Calculated properties

## hydroxylated m-HfO$_2$(-111) with terminal and bridging OH coverages of 2.3 and 2.3 nm⁻², N atom (in C6H17HfN3; bonded to 2 C and Hf, and to Hf of the surface; N-C 1.38 to 1.47 Å, N-Hf 2.25 Å, N-surface Hf 2.39 Å) of the adsorbed product of the step O-Hf(NMe2)3* + O → O-Hf(NMe2)2(NMeCH2)* + OH (earlier: Hf(NMe2)4 binds at O-H and loses NMe2 as HNMe2), coverage 0.76 per nm²
r2SCAN+rVV10 results
remark: the product may have lower forms
height above the adsorbate-free surface's top heavy atom: 0.6 Å

## Cu(100) (clean surface), C atom (bonded to O and 2 C, and to Cu of the surface; C-O 1.44 Å, C-C 1.47 to 1.51 Å, C-surface Cu 2.00 Å) of intact adsorbed hexafluoroacetylacetone (enol), coverage 0.99 per nm²
r2SCAN+rVV10 results
height above the adsorbate-free surface's top heavy atom: 1.9 Å

## bare AlN (10-10) substrate, Cl atom (in Cl3Si; bonded to Si, and to Al of the surface; Cl-Si 2.24 Å, Cl-surface Al 2.34 Å) of the adsorbed product of the step Si2Cl6 → SiCl3* + SiCl3* (SiCl3 = trichlorosilyl), coverage 1.08 per nm²
r2SCAN+rVV10 results
remark: the product may have lower forms
height above the adsorbate-free surface's top heavy atom: 2.2 Å

## bare α-Al2O3(0001), Cl atom (bonded to Nb; Cl-Nb 2.37 Å) of intact adsorbed NbCl5, coverage 0.73 per nm²
r2SCAN+rVV10 results
remark: at best metastable, as a reacted form is lower
height above the adsorbate-free surface's top heavy atom: 2.3 Å